First-principles data

Crystal, Space group, System, Theory, Remark, Result
HfSSe, -, sheet, hybrid DFT (HSE06), -, calculated largest eigenvalue gap in the neighborhood of the Fermi level 1.462 eV; calculated electronic gap between occupied and empty levels 1.462 eV
ordered MgS0.5Se0.5, "R3m, #160", "cadmium-on-magnesium substitution (CdMg) (next to 3 S and 1 Se), 1 out of 14", LAK, -, calculated largest eigenvalue gap in the neighborhood of the Fermi level 3.597 eV; calculated electronic gap between occupied and empty levels 3.597 eV
Cd6SSe5, P3m1, "Te substituting for Se (site 3 of 5), 1 in 15", optB88-vdW, -, calculated largest eigenvalue gap in the neighborhood of the Fermi level 0.516 eV; calculated electronic gap between occupied and empty levels 0.516 eV
thortveitite (scandium disilicate), -, "titanium-on-scandium substitution (TiSc), 1 out of 6", DFT (PBEsol), -, calculated largest eigenvalue gap in the neighborhood of the Fermi level 3.600 eV; calculated electronic gap between occupied and empty levels 0.323 eV
ordered K0.25Na0.75I, "Pm-3m, #221", -, PBE+D3, -, calculated largest eigenvalue gap in the neighborhood of the Fermi level 3.491 eV; calculated electronic gap between occupied and empty levels 3.491 eV
ordered Hf0.75Zr0.25O2, "Amm2, #38", "neutral oxygen vacancy (VO) (site 1 of 6), simulation box of 24 atoms", PBE0@PBE, -, calculated largest eigenvalue gap in the neighborhood of the Fermi level 3.662 eV; calculated electronic gap between occupied and empty levels 2.914 eV
MgZnAl4O8, F-43m, "N substituting for O (next to 3 Al and 1 Mg), 3.12% N", HSE06@PBE, -, calculated largest eigenvalue gap in the neighborhood of the Fermi level 3.429 eV; calculated electronic gap between occupied and empty levels 2.196 eV; total magnetization of the cell 1 μB; maximum local spin moment 0.240 μB
Hf4ZrS10, -, "As substituting for S (site 3 of 3) in a sheet, 5% As", DFT (PBEsol), -, calculated largest eigenvalue gap in the neighborhood of the Fermi level 0.690 eV; calculated electronic gap between occupied and empty levels 0.000 eV
Sb2Se2Te, "R3m, #160", biaxially strained by +2% in the (0001) plane, revTPSS, -, calculated largest eigenvalue gap in the neighborhood of the Fermi level 0.255 eV; calculated electronic gap between occupied and empty levels 0.255 eV
AlAsO4 (aluminum arsenate), "I-4, #82", -, PBE0@PBE, -, calculated largest eigenvalue gap in the neighborhood of the Fermi level 7.163 eV; calculated electronic gap between occupied and empty levels 7.163 eV
ordered Ga0.6Al0.4P0.2As0.8, "Cm, #8", -, HSE06@PBE, -, calculated largest eigenvalue gap in the neighborhood of the Fermi level 1.811 eV; calculated electronic gap between occupied and empty levels 1.811 eV
SnPb2S2Te, "P3m1, #156", -, DFT (PBEsol), -, calculated largest eigenvalue gap in the neighborhood of the Fermi level 0.229 eV; calculated electronic gap between occupied and empty levels 0.229 eV
ordered Si0.875Ge0.125, "Cm, #8", "neutral silicon vacancy (VSi) (site 7 of 7), simulation box of 32 atoms", HSE06@PBE, "doubtful: the cell, or its vacuum, may be too small for this result", calculated largest eigenvalue gap in the neighborhood of the Fermi level 0.821 eV; calculated electronic gap between occupied and empty levels 0.821 eV
HfZrTi2O8, Cmm2, -, DFT-LDA, -, calculated largest eigenvalue gap in the neighborhood of the Fermi level 2.210 eV; calculated electronic gap between occupied and empty levels 2.210 eV
GeSi3O8, C2, "Sb substituting for Si (site 2 of 2), 1 in 6", HSE06@PBE, -, calculated largest eigenvalue gap in the neighborhood of the Fermi level 2.784 eV; calculated electronic gap between occupied and empty levels 1.826 eV; total magnetization of the cell 1 μB; maximum local spin moment 0.190 μB
ordered Ge1.5Si1.5N4, "Imm2, #44", "neutral silicon vacancy (VSi) (6-fold site), simulation box of 28 atoms", B3LYP, "doubtful: the cell, or its vacuum, may be too small for this result", calculated largest eigenvalue gap in the neighborhood of the Fermi level 3.578 eV; calculated electronic gap between occupied and empty levels 3.578 eV